Simulation summary

rhombohedral AlCr₂NbSe₆ (R3); PBEsol; magnetic moment: 0.40 μB per atom
Sc<sub>5</sub>AlN<sub>6</sub> (C2/m, #12); PBE; shortest N–X distance (X in the first shell): 2.150 angstrom; first-shell N bond distance (max.): 2.271 angstrom
Sb<sub>2</sub>AsPO<sub>8</sub>, 2D sheet; LDA (remark: doubtful); EA: 3.16 eV
Li2Ag2SeTe (P4mm); PBEsol; G<sub>H</sub>: 15.82 GPa; VRH-averaged elastic modulus E: 42.31 GPa; elastic stiffness constant C<sub>11</sub>: 80.40 GPa; elastic stiffness constant C<sub>12</sub>: 16.15 GPa; elastic stiffness constant C<sub>13</sub>: 33.11 GPa
LaO (R3m, #160); MACE-MPA-0 (machine-learned potential); volume per atom: 21.7 Å3/atom
WTiV2O8 (P2/m), at 2 GPa; PBE; density of states N(E) averaged over approximately E<sub>F</sub> ± 0.4 eV: 0.462 states/eV per atom; electron spin polarization in an energy window around E<sub>F</sub>: 77.70 %; highest spin magnetic moment among all atomic sites: 1.381 Bohr magnetons
CdBrI, 2D sheet, ε<sub>biax</sub> = +1.6% in plane; PBEsol (remark: without LO-TO splitting); ω<sub>max</sub>(Γ): 157 cm⁻¹
Hg<sub>3</sub>S<sub>2</sub>Se (C2, #5); MACE-MPA-0+D3(BJ) (machine-learned potential); bulk modulus B: 26 GPa
HgZnSeTe (P3m1, #156), +3% (11-20) biaxial strain; Stillinger-Weber (force field); volume per atom: 29.1 Å3/atom
Zn3SeTe2 (P3m1); PBEsol; theoretical density: 5.626 g/cm^3; mean nearest-neighbour (NN) spacing: 2.542 angstrom; unit-cell parameter a: 4.187 angstrom; c lattice constant: 20.62 angstrom; Zn-site bond length averaged over the 4 nearest neighbours: 2.570 angstrom
InGaN<sub>2</sub> (P3m1, #156); PW91; ΔE<sub>f</sub>: -0.14 eV atom⁻¹
CdHgS<sub>2</sub> (P-4m2, #115), ε_[110] = +2%, uniaxial; Stillinger-Weber (force field); strain-induced change in total energy: 2.117 meV/atom; uniaxial tensile stress (negative in compression): 1.371 GPa
GaSc3O6 (R3); LDA (remark: doubtful: it includes the strain energy of another functional's geometry); ΔE<sub>f</sub>: -3.45 eV atom⁻¹
BaSrTiO<sub>4</sub> (I4mm, #107); LDA+U; volume per atom: 14.0 Å3/atom
In<sub>2</sub>GaSb<sub>2</sub>As (P3m1, #156); PBEsol; theoretical density: 5.601 g/cm^3; mean nearest-neighbour (NN) spacing: 2.669 angstrom; unit-cell parameter a: 4.401 angstrom; c lattice constant: 21.84 angstrom; Sb-site bond length averaged over the 4 nearest neighbours: 2.750 angstrom
Ge<sub>3</sub>SSe<sub>2</sub> (Immm, #71); PBE; bulk modulus B: 59 GPa
LaYFe<sub>2</sub>O<sub>6</sub> (P-3m1, #164); PBEsol (remark: not the ground state); density of states N(E) averaged over approximately E<sub>F</sub> ± 0.2 eV: 0.485 states/eV per atom; electron spin polarization in an energy window around E<sub>F</sub>: 12.57 %; highest spin magnetic moment among all atomic sites: 2.998 Bohr magnetons
ScSbSe2Te, sheet, +0.5% biaxial strain in its plane; RPBE (remark: doubtful); EA: 4.89 eV
Ba5SnO6, sheet, on the lattice of Pb5SnO6; PBE (remark: doubtful: the gap is so narrow that the bands may be inverted); CBM effective mass: 1.30 mₑ
NbMo (Pm-3m, #221); PBEsol; density of states N(E) averaged over approximately E<sub>F</sub> ± 0.2 eV: 0.580 states/eV per atom; Fermi-surface average of v<sub>F</sub>: 8.528 10⁵ m/s
diamond (C); GW (G0W0@PBE); theoretical band gap: 5.52 eV; vs observed: band gap 5.6 eV (diamond, 0 K)
Fe3PtNi8 (Pmmm), -1.5% biaxial strain in the (100) plane; PBEsol; unit-cell parameter a: 3.601 angstrom; b-axis length: 3.489 angstrom; c lattice constant: 10.42 angstrom; theoretical density: 10.55 g/cm^3; mean nearest-neighbour (NN) spacing: 2.439 angstrom; shortest Ni–X distance (X in the first shell): 2.418 angstrom
VCr<sub>3</sub>C<sub>4</sub> (Pmmm, #47); PBE+rVV10L; density of states N(E) averaged over approximately E<sub>F</sub> ± 0.2 eV: 0.926 states/eV per atom; electron spin polarization in an energy window around E<sub>F</sub>: 39.80 %; highest spin magnetic moment among all atomic sites: 1.262 Bohr magnetons
Ni<sub>4</sub>SiPd<sub>3</sub> (Pm, #6); PBEsol; density of states N(E) averaged over approximately E<sub>F</sub> ± 0.2 eV: 1.270 states/eV per atom; electron spin polarization in an energy window around E<sub>F</sub>: -32.88 %; highest spin magnetic moment among all atomic sites: 0.297 Bohr magnetons